DFT results

compound  system  theory  remark  dipolar ⁹³Nb hyperfine coupling T (A∥ = A<sub>iso</sub> + 2T) [MHz]
monoclinic ZrO<sub>2</sub>  Si<sub>Zr</sub>–Nb<sub>Zr</sub> center, charge 0, spin 1/2, about C1 symmetry, nucleus: Nb with 7 O at 2.00 to 2.51 Å, part of the defect and with the most spin  PBEsol on HSE06 geometries  transition-metal guests' couplings missed their lab check; the orbital term is left out, and may be large  83.1